{"formula": "AgBS2", "sg": "C2/m, monoclinic", "case": "on the lattice of AgBSe2", "xc": "GGA-PBEsol", "density of states N(E) averaged over approximately EF ± 0.2 eV [states/eV per atom]": 0.413}
{"formula": "ZrRh2Cu", "sg": "Fm-3m", "xc": "optB86b-vdW", "density of states N(E) averaged over approximately EF ± 0.2 eV [states/eV per atom]": 0.879, "average band velocity magnitude at EF [10⁵ m/s]": 2.705}
{"formula": "Co2Sn2Sr", "sg": "I4/mmm, tetragonal", "xc": "HSE", "density of states N(E) averaged over approximately EF ± 0.2 eV [states/eV per atom]": 0.256}
{"formula": "Nb5W", "sg": "C2/m, monoclinic", "xc": "HSE", "density of states N(E) averaged over approximately EF ± 0.2 eV [states/eV per atom]": 0.965}
{"formula": "MoNbTiZn", "sg": "P4mm, tetragonal", "case": "-3% uniaxial strain along [001]", "xc": "r²SCAN", "density of states N(E) averaged over approximately EF ± 0.2 eV [states/eV per atom]": 0.767, "average band velocity magnitude at EF [10⁵ m/s]": 3.029, "strain energy [meV/atom]": 7.815, "axial stress under uniaxial loading (tensile positive) [GPa]": -5.564}
{"formula": "PbPd5", "sg": "R32, rhombohedral", "xc": "optB88-vdW", "density of states N(E) averaged over approximately EF ± 0.2 eV [states/eV per atom]": 0.764}
{"formula": "AuBTi", "sg": "Cmcm, orthorhombic", "case": "on the lattice of TiCuB", "xc": "GGA-PBEsol", "density of states N(E) averaged over approximately EF ± 0.2 eV [states/eV per atom]": 0.303}
{"formula": "F6FeTa", "sg": "Fm-3m, cubic", "case": "+2% uniaxial strain along [001]", "xc": "WC", "density of states N(E) averaged over approximately EF ± 0.2 eV [states/eV per atom]": 0.598, "electron spin polarization in an energy window around EF [%]": -100, "largest atomic spin magnetic moment [μ_B]": 3.177}
{"formula": "Rh2TaZn", "sg": "Fm-3m, cubic", "xc": "WC", "density of states N(E) averaged over approximately EF ± 0.2 eV [states/eV per atom]": 0.746, "average band velocity magnitude at EF [10⁵ m/s]": 2.946}
{"formula": "CoGeMg", "sg": "P4/nmm, tetragonal", "case": "+1.5% biaxial strain in the (001) plane, other dimensions held", "xc": "HISS", "density of states N(E) averaged over approximately EF ± 0.2 eV [states/eV per atom]": 0.283, "strain energy [meV/atom]": 5.220, "average in-plane stress (σxx + σyy)/2 (tensile > 0) [GPa]": 3.594}
{"formula": "Al4Co", "sg": "R-3m, rhombohedral", "xc": "HSE", "remark": "doubtful: the run may have ended in a false, metastable or unconverged electronic or spin state", "density of states N(E) averaged over approximately EF ± 0.2 eV [states/eV per atom]": 0.236, "electron spin polarization in an energy window around EF [%]": -1.84, "largest atomic spin magnetic moment [μ_B]": 1.666}
{"formula": "Au2CdSn", "sg": "Fm-3m, cubic", "xc": "r2SCAN+rVV10", "density of states N(E) averaged over approximately EF ± 0.2 eV [states/eV per atom]": 0.355, "average band velocity magnitude at EF [10⁵ m/s]": 11.71}